Within rev-vdW-DF2//r2SCAN+rVV10, SiMe2(NMe2)2 adsorbed on amorphous Si2N2O with 1.7 NH2, 3.4 OH and 3.4 NH per nm² (molecular adsorption, coverage 0.85 nm⁻²) (remark: not checked against measurements; one small patch, and a learned potential made the glass; the surface is metastable, as it has a lower form) is found to have an Ead (negative values indicate attraction to the surface) of -0.77 eV.
Within RPA@PBEsol//r2SCAN+rVV10, HfCl4 adsorbate on a clean MgO(100) substrate (molecular adsorption, coverage 0.71 nm⁻²) (remark: not checked against measurements; a bond of the surface opens) is found to have an Ead (negative values indicate attraction to the surface) of -2.13 eV.
atomic Cl adsorbed on fluorinated α-Al2O3(0001), with 5.1 terminal F and 5.1 bridging F per nm² (coverage of 0.73 × 10¹⁴ cm⁻²) was studied in ωB97M-V//r2SCAN+rVV10 (remark: not checked against measurements), where its Ead (negative values indicate attraction to the surface) equals -0.32 eV and its adsorption energy using one-half the total energy of free Cl2 as the zero equals 0.93 eV.
HfCp(NMe2)3 adsorbed on diamond(100)-(2×1), with one H on each dimer atom (molecular adsorption, coverage 0.99 nm⁻²) was studied in rev-vdW-DF2//r2SCAN+rVV10 (remark: not checked against measurements), where its Ead (negative values indicate attraction to the surface) equals -0.64 eV.
1,2,4-triazole adsorbed on β-Si3N4(0001) with 6.0 F and 6.0 NH per nm² (molecular adsorption, coverage 0.67 nm⁻²) was studied in ωB97M-V//r2SCAN+rVV10 (remark: not checked against measurements), where its Ead (negative values indicate attraction to the surface) equals -0.59 eV.
Within RPBE-D3//r2SCAN+rVV10, O2 adsorbate on hydroxylated hexagonal wurtzite ZnO(10-10) with surface densities of 3.0 nm⁻² terminal OH, 3.0 nm⁻² bridging OH and 3.0 nm⁻² H2O (molecular adsorption, coverage 0.75 nm⁻²) (remark: not checked against measurements) is found to have an Ead (negative values indicate attraction to the surface) of -0.13 eV.
Within CCSD(T)-corrected RPA+rSE//r2SCAN+rVV10, HfCl4 adsorbed on Si(100)-(2×1), with one OH and one H on each dimer, and every OH on the same side of the row (coverage 0.85 per nm², intact) (remark: not checked against measurements) is found to have an Ead (negative values indicate attraction to the surface) of -1.33 eV.
Within r2SCAN+rVV10, HfBr4 adsorbed on hydroxylated monoclinic HfO2(-111), with 2.3 terminal OH and 2.3 bridging OH per nm² (coverage 0.76 per nm², intact) (remark: not checked against measurements; at best metastable, as a reacted form is lower in r2SCAN+rVV10; a bond of the surface opens) is found to have an Ead (negative values indicate attraction to the surface) of -3.01 eV.